Calculated properties

[G0W0@ωB97X-D3(BJ)//ωB97X-D3(BJ)] gaseous Ta(NEt)Cl3, name: trichloro(ethylimido)tantalum (remark: not checked against measurements): electron binding energy of occupied level 7, numbered downward from the highest with degenerate levels taken together = 14.0 eV, electron binding energy of occupied level 8, numbered downward from the highest with degenerate levels taken together = 14.2 eV, electron binding energy of occupied level 9, numbered downward from the highest with degenerate levels taken together = 15.6 eV, electron binding energy of occupied level 10, numbered downward from the highest with degenerate levels taken together = 16.2 eV, electron binding energy of occupied level 11, numbered downward from the highest with degenerate levels taken together = 19.9 eV, electron binding energy of occupied level 12, numbered downward from the highest with degenerate levels taken together = 23.2 eV
[transition-state theory with Eckart tunneling on ωB97M-V//ωB97X-D3(BJ)] gas-phase protolysis Mo(N(CH3)2)4 + (CH3)3CNH2 → Mo((CH3)3CNH)(N(CH3)2)3 + HN(CH3)2 (remark: this method missed its lab check on rates; part of the path wasn't followed, so the barrier may be higher): log10 of the high-pressure-limit rate constant (cm³ molecule⁻¹ s⁻¹) at 100 °C = -26.5, log10 of the high-pressure-limit rate constant (cm³ molecule⁻¹ s⁻¹) at 200 °C = -24.3, log10 of the high-pressure-limit rate constant (cm³ molecule⁻¹ s⁻¹) at 300 °C = -22.7, log10 of the high-pressure-limit rate constant (cm³ molecule⁻¹ s⁻¹) at 400 °C = -21.6
[transition-state theory on RPBE with r2SCAN+rVV10's prefactor] single W adatom on the Mo_0.75Ag_0.25 top layer of Mo(110) (remark: not checked against measurements; the adatom is metastable, as it's lower once it enters or rearranges the surface; the added element's arrangement is assumed; the prefactor is assumed, and may be tenfold off): site-exchange rate per path with a top-layer atom, 25 °C = 3.6e-12 s⁻¹, site-exchange rate per path with a top-layer atom, 100 °C = 2.2e-07 s⁻¹, site-exchange rate per path with a top-layer atom, 250 °C = 0.064 s⁻¹, site-exchange rate per path with a top-layer atom, 400 °C = 68 s⁻¹
[DD-PBE0 on HSE06 geometries] diamond (C), defect pair of substitutional Mg and substitutional S, charge +1, spin 1/2, about C3v symmetry, nucleus: C with 3 C at 1.47 to 1.59 Å and 1 Mg at 1.82 Å, with the most spin, mean of 3 alike: ¹³C Fermi contact term a = 34.0 MHz, dipolar part of the ¹³C hyperfine interaction, (A∥ − A_iso)/2 = 21.9 MHz, net spin within the atom's Voronoi cell = 0.177 electrons
[optB86b-vdW on r2SCAN geometries] tetragonal iridium oxide (IrO₂) [P4₂/mnm], vacancy-mediated migration of Au, on Ir's site, paired with a vacancy of Ir, rich limits set by the pure elements or spontaneous vacancies, ignoring other compounds (remark: the same calculation in r2SCAN missed its lab check; a structure wasn't relaxed in its final electronic state; diffusion in real samples may be far faster): activation energy of diffusion with equilibrium vacancies, Ir-rich = 7.24 eV, activation energy of diffusion with equilibrium vacancies, O-rich = 4.40 eV
[G0W0@ωB97X-D3(BJ)//ωB97X-D3(BJ)] gaseous GeCl3(NEtMe), name: trichloro(ethylmethylamino)germane: electron binding energy of occupied level 1, numbered downward from the highest with degenerate levels taken together = 9.3 eV, electron binding energy of occupied level 2, numbered downward from the highest with degenerate levels taken together = 11.8 eV, electron binding energy of occupied level 3, numbered downward from the highest with degenerate levels taken together = 12.0 eV, electron binding energy of occupied level 4, numbered downward from the highest with degenerate levels taken together = 12.0 eV, electron binding energy of occupied level 5, numbered downward from the highest with degenerate levels taken together = 12.5 eV, electron binding energy of occupied level 6, numbered downward from the highest with degenerate levels taken together = 12.9 eV
[RPBE on rescaled r2SCAN geometries] cubic IrAl intermetallic [Pm-3m], Br bound to the Ir vacancy (remark: not checked against measurements; the real crystal is probably full of vacancies, unlike this ideal one; the small cell strains the interstitial, raising its energy): base-10 logarithm of the number of vacancies per host atom needed to bind half of the bromine atoms at 100 °C = -67.4, base-10 logarithm of the number of vacancies per host atom needed to bind half of the bromine atoms at 400 °C = -37.7, base-10 logarithm of the number of vacancies per host atom needed to bind half of the bromine atoms at 800 °C = -23.9
[rev-vdW-DF2] bare hexagonal La₂O₃(0001), ordered monolayer of the amine C8H19N (R-NH2 → RNH2*, R = octyl), 3.74 molecules per nm², 2 per cell (remark: this kind of calculation missed its lab check; such tilts were far too large): mean θ_tilt (tail axis to surface normal) = 53 degrees
[r2SCAN+rVV10] initially clean α-Al₂O₃(1-102) slab in which 4.1 oxygen atoms per nm² have each been exchanged for 2 F, 1.22 nm² cell (remark: a rebuilt layer, which a real surface needn't reach; from a provisional projection): average F–Al ICOHP of added F bonded to 2 Al = -5.06 eV, avg. F-Al bond order from ICOBI, added F on 2 Al = 0.37
[rev-vdW-DF2] pristine (0001) facet of Re, ordered monolayer of the thiol C6H6S (R-SH → RS* + ½ H2, R = phenyl), 4.36 molecules per nm², 2 per cell (remark: this kind of calculation missed its lab check; such changes were mostly too negative): work function shift ΔΦ on coating = -1.72 eV
[r2SCAN meta-GGA] gallium zinc oxide (amorphous, 1 Ga per 1 Zn), O atom (bonded to 1 Ga and 3 Zn; 3.25 Å from the defect) at an O vacancy holding one H (charge +1; as H on metal; the missing O was bonded to 2 Ga and 1 Zn; nearest metals Zn at 1.9 Å, Ga at 2.0 Å, Ga at 3.1 Å, Zn at 3.3 Å and Zn at 3.5 Å) (remark: not checked against measurements; a learned potential made the glass; without the cell's charged background, about 0.2 eV higher per unit of positive charge; with the core hole its sign may differ): O 1s binding energy shift in the initial-state approximation, relative to the O mean in the pristine film = 0.59 eV, O 1s BE shift (initial state only, same atom, defective minus pristine) = 0.26 eV
[DFT-LDA] tetragonal polymorph of HfO₂ (P42/nmc) with 3.12% of its cation sites taken by Sr and 3.12% by W, stress-free, one quasi-random Hf30SrWO64 cell (remark: the same calculation in r2SCAN+rVV10 missed its lab check; the tetragonal cell is distorted, and is tetragonal only on average): energy difference from the polar Pca2_1 phase, E − E(Pca2_1) = 37.2 meV per formula unit
[r2SCAN with HSE06 band edges] orthorhombic Si₂CN₄ [Aea2], Si-site Mn (remark: less sure for a partly filled d or f shell; the host's gap may be too narrow; this method missed its lab check): (+1/0) donor level above the valence band = 1.19 eV, (+1/0) donor level below the conduction band = 4.58 eV, (0/-1) acceptor level above the valence band = 2.22 eV, (0/-1) acceptor level below the conduction band = 3.55 eV, (-1/-2) double acceptor level above the valence band = 3.39 eV, (-1/-2) double acceptor level below the conduction band = 2.38 eV
[r2SCAN+rVV10] 4H-SiC(11-20) dosed from the pristine state to 0.9 adsorbed HBr per nm², 1.07 nm² cell: pre-modification mean Bader charge of surface C that becomes bonded to 1 added H = -2.78 e, mean QTAIM (Bader) atomic charge of surface C in the modified surface, 1 added H attached = -2.20 e, initial mean bond distance to back-bonded Si neighbours, intact bonds, for surface C that takes up 1 added H = 1.799 Å, mean C–Si back-bond length after modification, intact back bonds of surface C bonded to 1 added H = 1.868 Å
[HSE06 hybrid DFT] 2H-WS₂ [P6₃/mmc], W-site Y (remark: a charge may not be stable; not checked against measurements): (-2/-3) triple acceptor level above the valence band = 1.58 eV, (-2/-3) triple acceptor level below the conduction band = 0.01 eV
[PBEsol ΔSCF on r2SCAN+rVV10 geometries] bare cubic TaN(100), distorted, C atom (bonded to 3 H and Pt; C-Pt 2.03 Å) of intact adsorbed Pt(MeCp)Me3, coverage 0.65 per nm² (remark: not checked against measurements; the thin slab distorts; the surface is metastable, as it has a lower form; partly dissociated, with a bond stretched by over 18%; the slab is probably too thin, so it may be 0.4 eV off): C 1s BE shift (adsorbate-free surface WF added, ref. C bonded to 3 H and Pt in MeCpPtMe3 gas) = -1.35 eV
[PBEsol on HSE06 geometries] monoclinic HfO₂, defect pair of Hf-site Ba and an O-site vacancy, charge +1, spin 1/2, on the O site with 3 Hf at a mean 2.08 Å, about C1 symmetry, nucleus: Hf with 7 O at 2.06 to 2.25 Å, 3.39 Å from the atom with the most spin (remark: this charge is never the stable one; the isotropic part lacks core polarization): isotropic hyperfine coupling constant of ¹⁷⁷Hf = -5.56 MHz, axial part (A∥ − A_iso)/2 of the ¹⁷⁷Hf hyperfine tensor = -0.11 MHz
[HSE06 hybrid DFT] N vacancy with added F near the interface of Si₃N₄ on the polar faces of GaN, 5.1 Å into the amorphous Si3N4 from interface 1, the Ga face, (0001), of GaN against Si3N4 (remark: one site in one model; includes a wider rearrangement of the stack; its rebonding leaves an atom further out short of a bond; not checked against measurements): energy cost of removing the bound F as a free atom with the Fermi energy at the valence band edge Ev of GaN = 3.73 eV
[r2SCAN+rVV10] one Mn atom on a free-standing InSe monolayer missing one Se atom from its upper face (remark: not checked against measurements; assumes that the spin changes freely; leaving the opening costs more): penetration barrier through the sheet from the most stable site = 1.34 eV
[LAK on r2SCAN geometries] amorphous InGaZnO4 of low density (4.75 g/cm³), O atom (neighbours Ga at 1.84 Å (which has 4 O), Ga at 1.86 Å (3 O), Zn at 1.91 Å (4 O); 2.99 Å from the defect) at an O vacancy with one H 3.6 Å away (charge 0; as H on metal; the missing O was bonded to 1 In, 2 Ga and 1 Zn; the metals nearest to the vacant site are Ga at 1.8 Å, Zn at 2.7 Å, Ga at 3.0 Å, Ga at 3.4 Å and Ga at 3.7 Å) (remark: a learned potential made the glass; this form is never the stable one in HSE06): s-projected atomic spin population (PAW sphere) = 0.010 electrons, p component of the local spin magnetization in the PAW sphere = 0.069 electrons
[RPBE//rev-vdW-DF2] reaction IrF6* + H* → IrF5* + HF* on Si-terminated IrSi(011) (axes b < a < c) precovered with 10.2 H per nm², 1.57 nm² cell (remark: the barrier may be too low, as DFT didn't follow the whole path; DFT didn't follow the whole path; further bonds break past the saddle): activation barrier from reactants adsorbed at infinite separation = 1.35 eV
[harmonic transition-state theory on rev-vdW-DF2] the reaction Ir(EtCp)(CO)2* → Ir(CO)2* + (EtCp)* on Ir(111) precovered with 7.4 O per nm², 1.61 nm² cell (remark: this method missed its lab check on clean surfaces' barriers; may be too fast, as any rise to the separated fragments isn't counted): lg(k_fwd/s⁻¹) at 200 °C = 9.1, lg(k_fwd/s⁻¹) at 300 °C = 9.9, lg(k_fwd/s⁻¹) at 400 °C = 10.4, common logarithm of the reaction probability per surface collision from the gas phase at 300 °C, layer blocking not included = 0.0
[r2SCAN-D4//ωB97X-D3(BJ)] gaseous Sb(SiMe3)Cl2, name: dichloro(trimethylsilyl)antimony (remark: not checked against measurements): vertical ionization energy = 8.28 eV, adiabatic ionization energy = 7.87 eV, electron affinity at the fixed neutral geometry = 0.42 eV, electron affinity E(optimized neutral) − E(optimized anion) = 1.83 eV, E(neutral) − E(anion) at the anion's equilibrium geometry = 3.37 eV
[HSE06 hybrid DFT] cubic GaP, Ga-site Hg, charge 0, spin 1/2, about Cs symmetry, nucleus: Ga with 4 P at 2.34 to 2.37 Å, 2.34 Å from the atom with the most spin, mean of 2 alike (remark: probably depends on the cell's size; sensitive to the k-mesh): net spin within the atom's Voronoi cell = 0.004 electrons, s-projected spin magnetization within the atom's PAW sphere = -0.003 electrons, Nd↑ − Nd↓ in the atom's PAW sphere = 0.008 electrons